With PBE, we obtain for the (010) surface of PtNiSi2 (Pmc21) (17.4 Å film) a calculated band-gap energy of 0.00 eV.